BaSr5GaBiO2 (space group P4/mmm); SevenNet-l3i5 (machine-learned potential) (remark: doubtful: the cell and its end members may not have kept one structure); energy of mixing from Ba6GaBiO2 and Sr6GaBiO2 in the P4/mmm structure 12.46 meV/atom